a 5-layer stack of H-MoTe2 in AbA BcB CaC BcB CaC stacking, sites lettered from the bottom, anions in capitals
functional: r2SCAN+rVV10
spacing between the facing atomic planes of layers 1 and 2 (from the bottom): 3.563 Å
spacing between the facing atomic planes of layers 2 and 3 (from the bottom): 3.556 Å
spacing between the facing atomic planes of layers 3 and 4 (from the bottom): 3.560 Å
spacing between the facing atomic planes of layers 4 and 5 (from the bottom): 3.568 Å